At the r2SCAN level, T′-Nd2CuO4 (I4/mmm, No. 139) shows a vibrational free energy at 50 K of 54 meV per atom, a vibrational free energy at 100 K of 52 meV per atom, a vibrational free energy at 200 K of 40 meV per atom, a vibrational free energy at 298 K of 21 meV per atom, a vibrational free energy at 600 K of -78 meV per atom and a vibrational free energy at 1000 K of -266 meV per atom.